## In-Ga-Zn oxide (amorphous, 4:1:1 metal atomic ratio), In atom (bonded to 6 O; 3.89 Å from the defect) at an O vacancy (charge 0; the missing O was bonded to 2 In, 1 Ga and 1 Zn; nearest metals Zn at 1.7 Å, Ga at 1.7 Å, In at 2.4 Å, In at 2.4 Å and Ga at 3.3 Å)
HSE06 on r²SCAN geometries results
remark: such values missed their lab check, which had only other elements; a learned potential made the glass
¹¹⁵In quadrupolar coupling constant C_Q: -185 MHz

## amorphous In-Zn mixed oxide with a molar In-to-Zn ratio of 5:1, In atom (with a share of the trapped electrons; neighbours O at 2.05, 2.19 and 2.34 Å; nearest metal In at 2.97 Å; 2.4 Å from the defect) at interstitial H (charge -1; as a hydroxyl; nearest metals Zn at 2.2 Å, In at 2.4 Å, In at 2.5 Å, In at 2.7 Å and In at 3.1 Å)
LAK on r²SCAN geometries results
remark: such values missed their lab check, which had only other elements; a learned potential made the glass; the structure isn't a minimum in HSE06; it may ionize in a larger cell; metals trap two of the electrons, and in HSE06 such forms are almost never as stable as charge +1; includes a lasting rearrangement of the glass
¹¹⁵In quadrupolar coupling constant C_Q: -414 MHz
quadrupolar asymmetry parameter η<sub>Q</sub>: 0.48

## amorphous In-Zn mixed oxide with a molar In-to-Zn ratio of 1:2, In atom (bonded to 5 O; to 6 O without the defect; 3.80 Å from the defect) at interstitial H (charge -1; as H on metal; nearest metals Zn at 1.7 Å, Zn at 1.8 Å, In at 2.9 Å, Zn at 3.0 Å and Zn at 3.2 Å)
r2SCAN meta-GGA results
remark: such values missed their lab check, which had only other elements; a learned potential made the glass; usually not the lowest form at this charge
¹¹⁵In quadrupolar coupling constant C_Q: 139 MHz
quadrupolar asymmetry parameter η<sub>Q</sub>: 0.78

## In<sub>2</sub>O<sub>3</sub> in the amorphous state, In atom (bonded to 5 O; to 6 O without the defect; 2.52 Å from the defect) at an O vacancy (charge +2; the missing O was bonded to 4 In; nearest metals In at 2.5 Å, In at 2.5 Å, In at 2.5 Å, In at 2.7 Å and In at 3.5 Å)
LAK on r²SCAN geometries results
remark: such values missed their lab check, which had only other elements; a learned potential made the glass
¹¹⁵In quadrupolar coupling constant C_Q: -273 MHz

## amorphous In-Zn mixed oxide with a molar In-to-Zn ratio of 2:1, In atom (bonded to 5 O and 1 H; to 5 O without the defect; 1.98 Å from the defect) at two interstitial H from a split H2 (charge 0; as one H on metal and a hydroxyl; the metals nearest to either H are Zn at 1.8 Å, In at 2.0 Å, Zn at 2.5 Å, In at 2.6 Å and In at 2.6 Å)
LAK on r²SCAN geometries results
remark: such values missed their lab check, which had only other elements; a learned potential made the glass
¹¹⁵In quadrupolar coupling constant C_Q: -132 MHz

## In-Ga-Zn oxide (amorphous, 2:1:2 metal atomic ratio), In atom (bonded to 5 O at 2.08 to 2.27 Å), pristine, quenched model 7
HSE06 on r²SCAN geometries results
remark: such values missed their lab check, which had only other elements; a learned potential made the glass
¹¹⁵In quadrupolar coupling constant C_Q: 134 MHz

## In-Ga-Zn oxide (amorphous, 3:1:1 metal atomic ratio), In atom (bonded to 5 O at 2.05 to 2.47 Å), pristine, quenched model 7
HSE06 on r²SCAN geometries results
remark: such values missed their lab check, which had only other elements; a learned potential made the glass
¹¹⁵In quadrupolar coupling constant C_Q: -349 MHz

## amorphous In-Ga-Zn oxide (In:Ga:Zn = 3:2:1), In atom (bonded to 6 O at 2.14 to 2.28 Å), defect-free, quenched sample 6
HSE06 on r²SCAN geometries results
remark: such values missed their lab check, which had only other elements; a learned potential made the glass
¹¹⁵In quadrupolar coupling constant C_Q: 168 MHz

## amorphous In-Zn oxide (In:Zn = 1:1), In atom (bonded to 5 O; 3.01 Å from the defect) at interstitial H (charge -1; as H on metal; nearest metals In at 1.9 Å, Zn at 2.0 Å, In at 2.2 Å, In at 3.0 Å and In at 3.4 Å)
LAK on r²SCAN geometries results
remark: such values missed their lab check, which had only other elements; a learned potential made the glass; usually not the lowest form at this charge; includes a lasting rearrangement of the glass; the sign means little, as η is near 1
¹¹⁵In quadrupolar coupling constant C_Q: -110 MHz

## In-Ga-Zn oxide (amorphous, 1:3:6 metal atomic ratio), In atom (bonded to 5 O; to 6 O without the defect; 2.48 Å from the defect) at an O vacancy (charge 0; the missing O was bonded to 3 In and 1 Zn; nearest metals In at 2.0 Å, Zn at 2.4 Å, In at 2.5 Å, In at 2.5 Å and In at 3.0 Å)
LAK on r²SCAN geometries results
remark: such values missed their lab check, which had only other elements; a learned potential made the glass; it may ionize in a larger cell; the sign means little, as η is near 1
¹¹⁵In quadrupolar coupling constant C_Q: -163 MHz

## amorphous In-Ga-Zn oxide (In:Ga:Zn = 2:3:1), In atom (bonded to 6 O at 2.01 to 2.59 Å), defect-free, quenched sample 8
r2SCAN meta-GGA results
remark: such values missed their lab check, which had only other elements; a learned potential made the glass
¹¹⁵In quadrupolar coupling constant C_Q: -254 MHz
quadrupolar asymmetry parameter η<sub>Q</sub>: 0.80

## amorphous In-Ga mixed oxide with a molar In-to-Ga ratio of 2:1, In atom (bonded to 5 O at 2.07 to 2.53 Å), pristine, quenched model 4
r2SCAN meta-GGA results
remark: such values missed their lab check, which had only other elements; a learned potential made the glass
¹¹⁵In quadrupolar coupling constant C_Q: 142 MHz
quadrupolar asymmetry parameter η<sub>Q</sub>: 0.60

## amorphous In-Ga mixed oxide with a molar In-to-Ga ratio of 3:1, In atom (bonded to 5 O; 2.88 Å from the defect) at interstitial H (charge +1; as a hydroxyl; nearest metals In at 2.5 Å, In at 2.7 Å, In at 2.9 Å, In at 3.0 Å and In at 3.1 Å)
HSE06 on r²SCAN geometries results
remark: such values missed their lab check, which had only other elements; a learned potential made the glass
¹¹⁵In quadrupolar coupling constant C_Q: 153 MHz

## amorphous InGaZnO4 (cooled at 3 K/ps), In atom (bonded to 5 O at 2.09 to 2.20 Å), defect-free, quenched sample 6
r2SCAN meta-GGA results
remark: such values missed their lab check, which had only other elements; a learned potential made the glass
¹¹⁵In quadrupolar coupling constant C_Q: 296 MHz
quadrupolar asymmetry parameter η<sub>Q</sub>: 0.32

## In-Ga-Zn oxide (amorphous, 2:1:3 metal atomic ratio), In atom (bonded to 5 O at 2.11 to 2.32 Å), pristine, quenched model 6
HSE06 on r²SCAN geometries results
remark: such values missed their lab check, which had only other elements; a learned potential made the glass
¹¹⁵In quadrupolar coupling constant C_Q: 209 MHz

## amorphous In-Zn mixed oxide with a molar In-to-Zn ratio of 1:3, In atom (bonded to 5 O; 3.80 Å from the defect) at an O vacancy with one H 3.5 Å away (charge -1; as H on metal; the missing O was bonded to 1 In and 3 Zn; the metals nearest to the vacant site are Zn at 1.5 Å, Zn at 2.0 Å, Zn at 2.1 Å, In at 2.1 Å and In at 3.5 Å)
HSE06 on r²SCAN geometries results
remark: such values missed their lab check, which had only other elements; a learned potential made the glass; it may ionize in a larger cell; metals trap two of the electrons, and in HSE06 such forms are almost never as stable as charge +1
¹¹⁵In quadrupolar coupling constant C_Q: 241 MHz